Calculated properties

formula & case & theory & remark & internuclear distance of the oxygen-hydrogen bond [Å] & internuclear distance of the oxygen-carbon bond [Å] & r(O_ads–Hf_surf) [Å] & length of the hydrogen bond donated to oxygen, measured between H and the acceptor [Å] & perpendicular height above the outermost heavy atom of the adsorbate-free substrate [Å] \\
\hline
clean m-HfO2(001) & O atom (bonded to H and C, and to Hf of the surface; donating an H bond to O) of intact adsorbed hexafluoroacetylacetone (enol), coverage 0.95 per nm² & r2SCAN+rVV10 & the surface is metastable, as it has a lower form; at best metastable, as a reacted form is lower; a bond of the surface opens & 1.05 & 1.47 & 2.21 & 1.54 & 0.6 \\